Calculated properties

[HISS] C6H10Cl4N4Pt (P-1), at 1 GPa: calculated Eg = 4.70 eV
[PET-OMat-S (machine-learned potential)] Pb3HgS4 (Pmm2): average volume per atom = 26.5 Å^3/atom
[r2SCAN] Cs2PtF6 (P-3m1), +2.25% shear strain between [1-100] and [11-20]: ⟨dNN⟩ = 2.215 Å, shortest bond length from Pt to its first coordination sphere = 1.959 Å, distance from platinum to the furthest atom in its first coordination sphere = 1.960 Å
[LDA] AgHg2InSe4 (Ama2) (remark: doubtful: it includes the strain energy of another functional's geometry): E_form = -0.26 eV atom⁻¹